Calculated properties

Compound	Symmetry	System	Method	Density of states N(E) averaged over approximately EF ± 0.4 eV [states/eV per atom]
intermetallic Au3In	Pm-3m, cubic	Au_{i}^0, supercell size: 32 atoms	r²SCAN	0.285